DFT results

Q: What does r2SCAN on r2SCAN+rVV10 geometries give for a surface Co atom (bonded to 9 Co, and to 2 C of the adsorbate; 0.1 Å above the adsorbate-free surface's top heavy atom; one of 2 alike) beside reacted MgCp2 (split into C5H5Mg (on Co) and C5H5 (on Co)) on uncovered (0001) face of cobalt (θ = 1.19 nm⁻²) (remark: other products may be lower)?
A: The Bader charge of Co (ground state) is 0.10 e, the Bader charge of Co (with the core hole, counting its charge) is -0.01 e, the local spin moment of Co (ground state) is 1.65 μB and the local spin moment of Co (with the core hole) is 0.40 μB.

Task: estimate the r2SCAN on r2SCAN+rVV10 geometries result for a surface Co atom (bonded to 7 Si, and to Cl of the adsorbate; 0.5 Å below the adsorbate-free surface's top heavy atom) beside reacted SiMe2Cl2 (split into C2H6ClSi (on Co) and Cl (on Co and Si)) on bare CoSi2(111), ending in a Si-Co-Si trilayer (coverage 0.91 per nm²) (remark: other products may be lower).
Answer: Bader charge of Co (ground state) -0.76 e and Bader charge of Co (with the core hole, counting its charge) -0.52 e